First-principles data

Cs₂SeCl₄Br₂ (I4/mmm)
functional: WC
remark: without LO-TO splitting
top zone-centre optical mode: 277 1/cm

Be2CdPbSe4 (I-4)
functional: r²SCAN
remark: without LO-TO splitting
top zone-centre optical mode: 461 1/cm

NiIrSi₄ (R3̄m)
functional: PBEsol
remark: without LO-TO splitting
top zone-centre optical mode: 385 1/cm

Al₅Ru (P3̄m1)
functional: HSE06
remark: without LO-TO splitting
top zone-centre optical mode: 352 1/cm